Calculations on benzotriazole adsorbed on α-cristobalite SiO2(101) with 4.9 single silanols per nm² (coverage 0.61 per nm², intact) with r2SCAN+rVV10 (remark: this method missed its lab check) yield an adsorbate binding energy Eb (more negative = stronger binding) of -1.13 eV.